- Mg3HgS2Se2 in R3m: GW (G0W0 from r2SCAN) calculated minimum direct energy gap 2.362 eV